| compound | space group | functional | calculated band gap [eV] | expt. |
|---|---|---|---|---|
| thallium titanium fluoride (TlTi2F7) | Cmmm | hybrid DFT (HSE06) | 3.16 | - |
| tetragonal chalcocite (copper(I) sulfide) | - | r2SCANh | 1.56 | Cu2S (phase not stated): band gap 1.2 eV (0 K) |